Computed values

- CaRu2P2 (I4/mmm), neutral C interstitial, 25-atom cell, from the pure elements: r2SCAN formation enthalpy 1.8 eV
- BiNbTi₅Zr (Amm2): r2SCAN volume 19 Å3/atom